First-principles data

| Crystal | Symmetry | Case | Method | Result |
|---|---|---|---|---|
| L10 NiFe | P4/mmm | - | DFT-PBE | bulk modulus K 199 GPa |
| Ga2TeSe | P3m1 | ε_biax = +1.6% in the (0001) plane, all other strains zero | r2SCAN+D3(BJ) | energy relative to the unstrained structure 4.339 meV/atom; mean in-plane normal stress in the tension-positive convention 1.664 GPa |
| Mo4Se5S3 | Cm | - | r2SCAN+D3(BJ) | min. Mo–1NN distance 2.399 Å; largest Mo–ligand distance in the first coordination shell 2.529 Å |
| TiTaV2C4 | C2/m | - | PET-OMat-S (machine-learned potential) | bulk modulus K 278 GPa |